DFT results

- β-Ga2O3 (space group C2/m), Ge incorporated on the Ga sublattice (Ge_Ga), tetrahedral Ga site, charge +1, no free-carrier scattering, 1e20 defects/cm³: PBEsol (partly with r²SCAN force constants) + T-matrix and Boltzmann transport (remark: the same calculation in r2SCAN missed its lab check on dopants that give free carriers; the defect's scattering is probably a little low; the longest shear waves are probably too slow) mode-averaged phonon-defect scattering rate at 1 THz with only the interatomic force constants (IFCs) perturbed 0.025 ns⁻¹
- reaction Ru(EtCp)* + H* → Ru* + EtCpH* on Ru(10-15), EtCpH: 1-ethylcyclopentadiene: harmonic transition-state theory on optB88-vdW//rev-vdW-DF2 (remark: the same calculation in rev-vdW-DF2 missed its lab check on barriers; the saddle is only one stage's, and another may be higher; DFT didn't follow the whole path) log10 of the forward reaction rate per site in s⁻¹ at unit coverages and 200 °C -4.5, log10 of the forward reaction rate per site in s⁻¹ at unit coverages and 300 °C -1.3, log10 of the forward reaction rate per site in s⁻¹ at unit coverages and 400 °C 1.0, log10 of the reverse reaction rate per site in s⁻¹ at unit coverages and 300 °C 5.9
- gas-phase dissociation Zr(NH2)3(NMe2)⁺ → Zr(NH2)3 + NMe2⁺: ωB97M-V//ωB97X-D3(BJ) (remark: not checked against measurements; a ground state's spin is unsure; the ion is taken intact, though it has a lower isomer) dissociation energy at 0 K 5.45 eV
- amorphous In-Ga-Zn oxide (In:Ga:Zn = 2:1:2), O atom (bonded to 2 In and 2 Zn; 2.27 Å from the defect) at an O vacancy holding two H (charge +2; as one H on metal and a hydroxyl; the missing O was bonded to 3 In and 1 Ga; nearest metals Ga at 1.8 Å, In at 2.3 Å, In at 2.5 Å, In at 2.5 Å and Ga at 3.6 Å): r²SCAN (remark: not checked against measurements; a learned potential made the glass; without the cell's charged background, about 0.2 eV higher per unit of positive charge; with the core hole its sign may differ) initial-state contribution to the O 1s binding energy shift from the average over O atoms in the defect-free film 0.35 eV, initial-state O 1s core-level binding energy shift relative to the same atom in the defect-free structure 0.55 eV
- polar orthorhombic (Pca21) Hf0.5Zr0.5O2 with Sc on 6.25% of the cation sites and compensating vacancies on 1.56% of the O sites, (001) film at -3% biaxial strain, one quasi-random Hf15Zr15Sc2O63 cell: r²SCAN+rVV10 average AIM (Bader) charge of Sc 2.10 e, average AIM (Bader) charge of Hf 2.72 e, average AIM (Bader) charge of Zr 2.68 e, average AIM (Bader) charge of O -1.35 e
- GaAl7N8 (space group Cm), interstitial Si, an ordered alloy, with the pure elements as reservoirs: r²SCAN with HSE06 band edges (remark: a lower state may be missing; an unsure finite-size correction; not checked against measurements) formation energy (E_F = E_g/2) 7.47 eV, most stable charge state with the Fermi level at midgap 2 e
- amorphous indium gallium zinc oxide with an atomic ratio of In:Ga:Zn = 1:3:6, O atom (bonded to 1 Ga and 2 Zn at 1.86 to 1.99 Å), defect-free, quenched sample 2: r²SCAN with semicore states (remark: such values missed their lab check; a learned potential made the glass) ¹⁷O QCC (C_Q) 4.26 MHz
- amorphous In-Ga-Zn oxide (In:Ga:Zn = 3:1:1), In atom (neighbours O at 2.09, 2.11, 2.13 and 2.13 Å; nearest metal Ga at 3.39 Å; 2.12 Å from the defect) at an O vacancy (charge +1; the missing O was bonded to 3 In; nearest metals In at 2.1 Å, In at 2.1 Å, In at 2.1 Å, Ga at 3.5 Å and In at 3.8 Å): r²SCAN (remark: not checked against measurements; a learned potential made the glass; this method's Ga and In couplings were 30 to 70% too small in two measured radicals; the isotropic part lacks core polarization; this form is never the stable one in HSE06) a_iso(¹¹⁵In) 544 MHz, ¹¹⁵In HFCC (smallest-magnitude principal component) 519 MHz, ¹¹⁵In HFCC (intermediate-magnitude principal component) 524 MHz, A_max(¹¹⁵In) (hyperfine principal value of largest magnitude) 590 MHz